DFT results

Within rev-vdW-DF2, CH2CHCCH2 adsorbed on Rh(211) precovered with 5.6 O per nm² (1.07 nm² cell) (remark: the layer rearranges into a higher form than its reference, and a lower one may exist; the search may have missed a lower arrangement of the layer) is found to have a smallest bond length between C of the adsorbate and Rh of the surface of 2.07 Å, a d(C–H) in the adsorbate of 1.10 Å and a longest intra-adsorbate C-C bond length of 1.47 Å.